Simulation summary

*NH3 → *NH2 + *H on Mo(110) predosed with chlorine to 8.9 atoms nm⁻², 1.12 nm² cell | harmonic transition-state theory on r2SCAN+rVV10//rev-vdW-DF2 (remark: the same calculation in rev-vdW-DF2 missed its lab check on clean surfaces' barriers; the layer rearranges into a higher form than its reference, and a lower one may exist; the barrier may be too high, as the path starts above the reactants' lowest state) | log10 of the rate constant of the forward reaction in s⁻¹ at 200 °C: 2.0 | log10 of the rate constant of the forward reaction in s⁻¹ at 300 °C: 3.8 | log10 of the rate constant of the forward reaction in s⁻¹ at 400 °C: 5.1 | log10 of the site-normalized backward rate constant in s⁻¹ at unit coverages, 300 °C: 3.6
reaction CH2CHCH2* + O* → CH2CHCH* + OH* on the Ru(0001) surface | harmonic transition-state theory on RPBE//rev-vdW-DF2 | lg(kf/s⁻¹) at 200 °C, site-normalised, unit coverages: -1.4 | lg(kf/s⁻¹) at 300 °C, site-normalised, unit coverages: 1.1 | lg(kf/s⁻¹) at 400 °C, site-normalised, unit coverages: 2.9 | log10 of the site-normalized backward rate constant in s⁻¹ at unit coverages, 300 °C: 4.3
SiH4* dissociation into SiH3* + H* on the Rh(111) surface at an acac coverage of 1.9 nm⁻², 1.57 nm² cell, acac: acetylacetonate | harmonic transition-state theory on optB88-vdW//rev-vdW-DF2 (remark: the same calculation in rev-vdW-DF2 missed its lab check on clean surfaces' barriers; an adsorbed state may be short-lived; it may split as it lands; the saddle is mainly another motion than the bond's breaking) | log10 of the rate constant of the forward reaction in s⁻¹ at 200 °C: 11.5 | log10 of the rate constant of the forward reaction in s⁻¹ at 300 °C: 11.6 | log10 of the rate constant of the forward reaction in s⁻¹ at 400 °C: 11.7
the reaction cyclo[CH(O)CHCHCHCHCH]* → C6H6* + O* on Ir(111) | harmonic transition-state theory on r2SCAN+rVV10//rev-vdW-DF2 (remark: the same calculation in rev-vdW-DF2 missed its lab check on barriers) | log10 of the rate constant of the forward reaction in s⁻¹ at 200 °C: -0.6 | log10 of the rate constant of the forward reaction in s⁻¹ at 300 °C: 1.8 | log10 of the rate constant of the forward reaction in s⁻¹ at 400 °C: 3.5 | log10 of the site-normalized backward rate constant in s⁻¹ at unit coverages, 300 °C: -3.3